Calculated properties

1. rhombohedral BSe (R-3m), H interstitial defect (H(i)): r2SCAN+rVV10, against HSE06's band edges (remark: relaxed again to a c axis 13% shorter than its try's) defect's donor level, below the conduction-band bottom 1.46 eV, defect's acceptor level, above the valence-band top 1.19 eV, defect's deepest level, from the nearer band edge 1.19 eV, formation energy of interstitial H⁺ at the valence-band top 1.67 eV
2. triclinic NbTaCs8As2S6 (P1): r2SCAN with spin-orbit coupling overall share of the conduction edge's spins on one axis in r2SCAN 82 %, valley splitting of the valence edge in r2SCAN 71 meV
3. Ni5Be4Te (P4/nmm): DFT-r2SCAN (remark: the magnetic order is undecided) net magnetic moment 0.02 μB/atom
4. Ca8Ge15RuO40 (Pm): r2SCANh (remark: the magnetic order is undecided) largest atomic moment 1.12 μB, magnetisation 0.03 T
5. tetragonal TiTe4 (P4/mcc): r2SCAN+rVV10 energy of the cheapest swap of two unlike atoms 3.58 eV
6. tetragonal MnNi3O4 (I4/mmm): r2SCANh net magnetic moment 0.00 μB/atom
7. CsAc3Sb2Te2 (R-3m), (0001) surface: r2SCAN+rVV10 (remark: may be polar) surface energy 0.76 J/m2
8. orthorhombic GaReSi (Fdd2): DFT-r2SCAN volume 13.6 Å³/atom
9. hexagonal TaHfN2 (P63/mmc): DFT-r2SCAN volume 11.1 Å³/atom
10. Fe6Sn23 (Fm-3m), (111) surface: DFT-r2SCAN adsorption energy of whole H2O in r2SCAN -0.15 eV
11. monoclinic LuGdSiO5 (P21/c): DFT-r2SCAN formation energy -3.59 eV/atom
12. orthorhombic Be3ZnSe4 (Amm2): r2SCAN+rVV10 shear modulus 47 GPa, Young's modulus 116 GPa
13. tetragonal Zn7Cd4Mg4GeSe16 (I-4): HSEsol theoretical band gap 0.89 eV
14. tetragonal ScNiMg5LiO8 (P4/mmm): r2SCAN+U density 3.98 g/cm³, energy above competing phases 24 meV/atom
15. CuNbS3 (Pnma), (001) surface: DFT-r2SCAN ionization energy 5.71 eV
16. ThMgAsN (P4/nmm): DFT-r2SCAN theoretical least direct gap 1.57 eV